Relaxed structures from a DFT study of a Ge dangling bond (backed by two Ge and one O) near the interface of HfO2 on Ge(001)

They can include metastable forms and reference structures, such as a clean host or a free molecule. Learned potentials proposed many of the starting structures, and made any amorphous part.

A reaction's end (Ge88H6Hf37O86), relaxed in HSE06:
217
Lattice="11.3521 0 0 0 11.3521 0 -0.0988 -0.4446 27.7928" pbc="T T T"
Ge 0.451 2.439 0.5
Ge 8.171 5.518 0.538
Ge 5.883 7.961 0.502
Ge 10.98 8.778 0.489
Ge 2.751 0.019 0.618
Ge 8.746 -0.004 0.651
Ge 5.121 3.228 0.697
Ge 3.328 5.017 0.68
Ge 7.084 9.805 1.729
Ge 9.776 7.021 1.754
Ge 1.315 9.874 1.929
Ge 4.219 1.375 1.988
Ge 10.114 1.4 2.039
Ge 1.494 4.095 1.979
Ge 4.237 6.898 1.965
Ge 6.956 4.093 2.056
Ge 11.292 5.601 3.179
Ge 5.681 11.218 3.231
Ge 2.775 8.399 3.266
Ge 8.451 8.42 3.292
Ge 8.524 2.739 3.356
Ge 2.797 2.682 3.487
Ge 5.66 5.593 3.48
Ge 0.024 11.246 3.482
Ge 7.102 1.254 4.707
Ge 9.92 4.219 4.731
Ge 1.368 6.963 4.678
Ge 4.231 9.831 4.69
Ge 4.234 4.135 4.827
Ge 7.076 7.049 4.809
Ge 9.884 9.799 4.762
Ge 1.409 1.302 4.908
Ge 2.784 5.577 6.149
Ge 11.327 8.373 6.134
Ge 5.695 2.692 6.151
Ge 11.31 2.778 6.201
Ge 8.51 5.62 6.184
Ge 5.627 8.447 6.183
Ge 2.864 11.218 6.218
Ge 8.487 11.232 6.17
Ge 4.29 1.309 7.614
Ge 9.884 1.325 7.588
Ge 7.086 4.149 7.56
Ge 1.405 4.184 7.608
Ge 4.19 7.002 7.569
Ge 9.933 7.006 7.622
Ge 1.392 9.785 7.567
Ge 7.075 9.846 7.603
Ge 5.626 5.565 8.949
Ge -0.028 -0.126 8.959
Ge 5.689 -0.105 9.04
Ge 2.847 2.752 8.992
Ge 8.5 2.77 9.011
Ge -0.006 5.586 9.032
Ge 2.778 8.385 9.017
Ge 8.52 8.456 9.02
Ge 1.398 1.301 10.335
Ge 7.058 6.996 10.329
Ge 7.106 1.342 10.43
Ge 4.229 4.191 10.448
Ge 9.959 4.151 10.438
Ge 4.218 9.811 10.384
Ge 1.355 7.014 10.492
Ge 9.945 9.864 10.49
Ge 8.526 5.659 11.741
Ge 2.794 -0.101 11.751
Ge 0.027 2.663 11.818
Ge 5.671 2.745 11.823
Ge 5.622 8.362 11.758
Ge 8.577 0.012 11.885
Ge 2.737 5.556 11.885
Ge -0.008 8.45 11.979
Ge 7.271 4.085 13.115
Ge 7.046 9.892 13.061
Ge 4.151 1.351 13.164
Ge 4.189 6.963 13.241
Ge 1.317 4.123 13.306
Ge 9.884 6.988 13.35
Ge 1.472 9.916 13.339
Ge 10.039 1.333 13.423
Ge 5.899 5.632 14.302
Ge 5.5 -0.194 14.424
Ge 10.798 5.076 14.533
Ge 8.182 8.35 14.538
Ge 9.094 3.283 14.587
Ge 3.179 8.725 14.627
Ge 2.613 2.529 14.677
O 6.765 7.208 14.694
Ge 0.263 0.072 14.907
O 4.373 9.992 15.215
H 6.321 0.464 15.548
O 1.474 1.331 15.513
O 5.85 5.191 16.009
H 11.246 5.328 15.962
O 3.524 2.843 16.109
O 2.585 8.449 16.224
O 7.987 8.805 16.239
O 8.655 3.019 16.278
O 10.889 10.768 16.33
O 2.992 5.626 16.351
O 8.454 5.932 16.674
Hf 6.57 7.108 16.85
O 0.014 7.895 17.011
O 4.954 8.068 17.176
O 4.309 0.534 17.325
Hf 1.821 6.895 17.421
O 8.074 0.496 17.501
O 5.763 3.019 17.501
Hf 7.47 4.176 17.471
Hf 3.964 4.389 17.538
O 2.07 10.643 17.525
Hf 4.01 9.804 17.55
Hf 2.406 1.299 17.712
O 0.246 5.633 17.912
Hf 6.19 1.093 17.952
Hf 0.241 9.696 18.037
O 2.189 3.322 18.095
Hf 9.82 6.706 18.177
Hf 8.162 9.816 18.15
O 6.092 10.281 18.183
O 5.83 5.62 18.354
Hf 9.714 1.549 18.533
O 7.579 7.712 18.518
O 0.477 1.212 18.571
O 9.839 8.616 18.785
O 2.79 5.667 18.881
O 1.856 8.32 18.889
O 9.844 10.893 18.872
O 8.021 2.722 18.971
O 10.44 3.479 18.966
O 8.307 5.259 18.967
Hf 0.893 4.261 19.278
O 3.944 9.877 19.565
O 2.866 1.124 19.744
O 5.731 0.969 19.849
O 4.234 3.765 19.849
Hf 6.77 6.443 19.925
O 0.612 10.222 20.042
O 7.729 10.181 20.122
O 10.223 6.152 20.173
Hf 9.057 4.041 20.466
O 5.959 8.166 20.52
O 10.05 1.396 20.608
Hf 5.728 10.242 20.566
Hf 0.98 0.857 20.651
Hf 2.412 9.105 20.742
O 1.239 2.878 20.817
Hf 3.399 5.443 20.833
Hf 4.416 2.094 20.876
O 1.244 5.448 20.991
Hf 9.541 10.423 20.977
O 7.83 5.441 21.331
O 3.342 7.363 21.337
O 5.36 5.792 21.466
O 10.451 3.957 21.915
Hf 10.986 6.76 21.93
O 9.539 8.599 21.908
O 4.175 9.556 22.031
O 2.019 10.848 21.99
O 8.067 3.036 22.061
O 0.893 8.345 22.125
O 5.439 0.318 22.217
O 10.916 -0.103 22.335
O 8.367 0.158 22.349
Hf 5.165 7.77 22.401
O 3.229 1.749 22.468
O 5.35 3.146 22.465
O 3.052 4.382 22.5
Hf 1.021 3.921 22.604
Hf 9.669 1.867 22.742
O 6.757 9.224 22.733
Hf 6.758 4.511 22.764
Hf 3.655 -0.121 23.288
O 0.348 2.098 23.378
O 9.559 6.457 23.365
O 6.776 6.702 23.372
Hf 0.609 9.908 23.436
O 0.685 5.759 23.503
Hf 8.393 8.214 23.643
Hf 6.815 -0.174 23.733
Hf 3.876 3.206 23.945
O 4.633 7.523 24.34
O 2.439 9.891 24.323
O 9.553 3.402 24.439
O 10.346 9.094 24.436
O 9.22 0.987 24.601
O 1.895 3.719 24.638
O 5.01 10.44 24.615
O 6.674 1.642 24.745
O 7.396 4.536 24.729
O 4.915 4.746 24.712
O 3.114 1.419 24.903
O 7.981 9.892 24.885
O 0.254 -0.056 25.064
Hf 9.38 5.385 25.062
Hf 1.144 1.77 25.21
Hf 6.097 6.316 25.287
Hf 1.489 5.744 25.431
O 8.132 7 25.461
Hf 8.214 2.469 25.613
Hf 3.72 8.902 25.57
Hf 9.707 10.654 25.583
O 2.242 7.527 25.714
O 11.029 5.717 26.122
H 1.151 9.295 26.629
H 0.985 10.019 26.577
O 11.255 2.468 26.678
O 5.258 7.804 26.656
O 2.61 4.934 26.914
O 8.504 0.569 26.991
O 8.627 4.122 26.96
H 0.065 7.727 27.005
H 5.488 2.379 27.076
O 3.548 9.961 27.296
O 1.594 0.828 27.618
O 6.709 6.061 27.63
O 9.832 9.733 27.586
